Calculated properties

| Crystal | Symmetry | System | Method | Remark | Result |
|---|---|---|---|---|---|
| alpha-GaN | - | Cd-Si pair (Cd_Ga–Si_Ga), charge 0, C1 symmetry, local vibrational mode: the 5th highest of 10 found about its light atoms, mostly of atoms other than the defect's Si, in a phonon gap | DFT-r2SCAN | the defect has a further local mode, which wasn't calculated | KE(N)/KE(mode) for N at 1.78 Å from defect Si (lower ratio of 2 such atoms) 0.02 |
| cubic Y2O3 | No. 206 | N-Si pair (N_O–Si_Y), charge +1, C1 symmetry, local vibrational mode: the highest of 5, shared by the defect's Si and N | DFT-r2SCAN | - | proportion of the vibrational mode's kinetic energy localised on the silicon of the defect 0.42; fractional contribution to the mode's kinetic energy from the largest contributor of 3 oxygen atoms 1.69 Å from the defect's silicon 0.18; KE(O)/KE(mode) for O at 1.69 Å from defect Si (2nd highest ratio of 3 such atoms) 0.17; proportion of the vibrational mode's kinetic energy localised on the nitrogen of the defect 0.09; fractional contribution to the mode's kinetic energy from the 3rd largest contributor of 3 oxygen atoms 1.69 Å from the defect's silicon 0.07; vibration angle of the defect's Si atom from a ⟨100⟩ direction 6 deg |